With MS2, we obtain for Ir3TeS (space group R3) a density of states within about 0.4 eV of the Fermi level of 0.696 states/eV per atom.
Calculations on the point defect Zn_{In} (site 2 of 5) in Sr2MgIn7 (space group P-4m2) (substitution level 1/28) with r2SCAN+SOC yield a density of states within about 0.4 eV of the Fermi level of 0.264 states/eV per atom.
Calculations on Ca2CrPO7 (space group Cm) with DFT-PBEsol yield a density of states within about 0.4 eV of the Fermi level of 0.232 states/eV per atom, a spin polarisation near the Fermi level of 98.01 % and a largest spin moment on one atom of 0.760 μB.
Calculations on the neutral point defect C_{i} in FeIr2 (space group C2/c) (48-atom supercell) with DFT-r2SCAN yield a density of states within about 0.4 eV of the Fermi level of 0.948 states/eV per atom, a net spin moment of the cell of 0.002 μB and a largest spin moment on one atom of 3.180 μB.
Calculations on B substituting for C (site 4 of 6) in Sn3Si5C6Ge2 (space group P1) (1 in 12) with DFT-r2SCAN yield a density of states within about 0.4 eV of the Fermi level of 0.049 states/eV per atom.
With DFT-PBEsol, we obtain for YCu2Ga2 (space group P4/nmm) a density of states within about 0.4 eV of the Fermi level of 0.463 states/eV per atom.
With DFT-PBEsol, we obtain for the neutral point defect B_{i} in Hf3Ti2Pt3 (space group P6_3/mcm) (32-atom supercell) a density of states within about 0.4 eV of the Fermi level of 0.913 states/eV per atom.
With HISS, we obtain for the point defect Al_{In} in Ca2IrInN (space group P4/mmm) (substitution level 1/6) a density of states within about 0.4 eV of the Fermi level of 0.356 states/eV per atom.
With PBEsol+SOC, we obtain for CeIrIn5 (space group P4/mmm) a density of states within about 0.4 eV of the Fermi level of 1.093 states/eV per atom, a largest spin moment on one atom of 0.515 μB and a largest orbital moment on one atom, in size of 0.368 μB.
With optPBE-vdW, we obtain for La3CuN3 (space group P4/mmm) a density of states within about 0.4 eV of the Fermi level of 0.237 states/eV per atom.
Calculations on AlCoNiCu (space group Pmmm) with TM yield a density of states within about 0.4 eV of the Fermi level of 0.727 states/eV per atom, a spin polarisation near the Fermi level of -45.94 % and a largest spin moment on one atom of 0.879 μB.
Calculations on InSn3Te4 (space group P4/mmm) with rev-vdW-DF2 yield a density of states within about 0.4 eV of the Fermi level of 0.261 states/eV per atom.
With DFT-PBEsol, we obtain for the neutral point defect v_{V} (next to 2 Rh and 6 V) in V8Rh (space group I4/mmm) (27-atom supercell) a density of states within about 0.4 eV of the Fermi level of 1.213 states/eV per atom.
With vdW-DF2, we obtain for the point defect Ca_{Y} (site 2 of 2) in Y3ScPt12 (space group P4/mmm) (substitution level 1/6) a density of states within about 0.4 eV of the Fermi level of 0.682 states/eV per atom.
Calculations on the point defect As_{Si} (site 3 of 4) in ordered Sn0.125Ge0.625Si0.25 (space group P3m1) (25% As-doped) with PBEsol+SOC yield a density of states within about 0.4 eV of the Fermi level of 0.191 states/eV per atom.
With r2SCAN+rVV10, we obtain for BaCuCrAs2 (space group I-4m2) a density of states within about 0.4 eV of the Fermi level of 0.383 states/eV per atom, a spin polarisation near the Fermi level of 95.13 % and a largest spin moment on one atom of 3.213 μB.
With DFT-HSE06, we obtain for the point defect Sn_{Mo} (10-fold site) in MoAl4 (space group Cm) (substitution level 1/6) a density of states within about 0.4 eV of the Fermi level of 0.175 states/eV per atom.
Calculations on the point defect Pd_{Ge} in Y5Ge3 (space group P6_3/mcm) (substitution level 1/12) with DFT-PBEsol yield a density of states within about 0.4 eV of the Fermi level of 0.724 states/eV per atom.
With OFR2, we obtain for a neutral Ti vacancy in Ti6PdAu (space group Pm-3) (32-atom cell) a density of states within about 0.4 eV of the Fermi level of 1.257 states/eV per atom.
Calculations on Ba2V2Ni2As3P (space group C2) with DFT-r2SCAN yield a density of states within about 0.4 eV of the Fermi level of 0.479 states/eV per atom, a spin polarisation near the Fermi level of 41.17 %, a largest spin moment on one atom of 1.541 μB and an energy of mixing from BaVNiP2 and BaVNiAs2 in the I-4m2 structure of 1.391 meV/atom.
With DFT-PBEsol, we obtain for the point defect In_{Ge} (next to 1 Ge and 4 Rh) in Y2IrRh3Ge4 (space group C222) (substitution level 1/12) a density of states within about 0.4 eV of the Fermi level of 0.445 states/eV per atom.
With HISS, we obtain for the neutral point defect V_{As} (4-fold site) in Y2Ni4CuAs3 (space group P-4m2) (30-atom supercell) (remark: doubtful: the average over energy may be far from the value at the Fermi level itself, and can even change the other way) a density of states within about 0.4 eV of the Fermi level of 0.352 states/eV per atom.
Calculations on Ca3PdGa3Sn2 (space group P-62m) with DFT (LDA) yield a density of states within about 0.4 eV of the Fermi level of 0.407 states/eV per atom.
Calculations on the point defect Cu_{Cr} (8-fold site) in Cr3Au5 (space group Cmmm) (8.33% Cu-doped) with DFT-HSE06 (remark: not the ground state) yield a density of states within about 0.4 eV of the Fermi level of 0.285 states/eV per atom, a spin polarisation near the Fermi level of 12.60 %, a net spin moment of the cell of 49.91 μB and a largest spin moment on one atom of 4.175 μB.